First-principles data

Crystal, System, Method, Remark, Result
Cu(CH3C(O)CHC(CH2)O)(acac)* → Cu(acac)* + CH3C(O)CHC(CH2)O* on the Cu(111) surface, acac: acetylacetonate, r2SCAN+rVV10//rev-vdW-DF2, the same calculation in rev-vdW-DF2 missed its lab check, activation energy from the adsorbed reactant 0.50 eV
"surface step cyclo[CH(SiI3)CHCHCHCH]* → cyclo[CH(SiI2)CHCHCHCH]* + I* on the Ni-terminated δ-Ni2Si(100) surface, axes b < a < c", -, r2SCAN+rVV10//rev-vdW-DF2, the same calculation in rev-vdW-DF2 missed its lab check, activation energy from the adsorbed reactant 0.10 eV; energy of the activated complex relative to the reactant in the gas phase -2.87 eV
scission of SiH2F2* into SiHF2* and H* on the (011) face of PtSi terminated by Si (axes b < a < c), -, RPBE//rev-vdW-DF2, "the reactant is unbound in this method, so this means little", activation energy from the adsorbed reactant 0.34 eV
the reaction CCCC* → 2 C2* on Ir(211), -, optB88-vdW//rev-vdW-DF2, the same calculation in rev-vdW-DF2 missed its lab check, activation energy from the adsorbed reactant 0.72 eV
reaction Mo(CH2CHCH2)Cp(CO)2* → Mo(CH2CHCH)Cp(CO)2* + H* on Mo(110) precovered with 1.7 CH2CHCH2 per nm², supercell area of 1.75 nm², r2SCAN+rVV10//rev-vdW-DF2, the same calculation in rev-vdW-DF2 missed its lab check on clean surfaces' barriers; an adsorbed state may be short-lived, activation energy from the adsorbed reactant 0.49 eV
reaction Mo(NH2)(Cp)* → Mo(NH2)* + (Cp)* on Mo/N-terminated β-Mo2N(001), -, rev-vdW-DF2, this method missed its lab check; DFT didn't follow the whole path, activation energy from the adsorbed reactant 1.44 eV
CF2(ads) → CF(ads) + F(ads) on the Rh(111) surface, -, rev-vdW-DF2, this method missed its lab check, activation energy from the adsorbed reactant 0.38 eV
"SiCl2N(CH3)2* → N(CH3)2* + SiCl2* on Si-terminated RhSi(011) (MnP-type, b < a < c)", -, rev-vdW-DF2, this method missed its lab check, activation energy from the adsorbed reactant 0.41 eV